First-principles data

AlGa$_{3}$N$_{3}$P (Cm) | DFT-HSE06 | formation energy referenced to the Cm phases of Ga$_{4}$N$_{3}$P and Al$_{4}$N$_{3}$P -3.437 meV per atom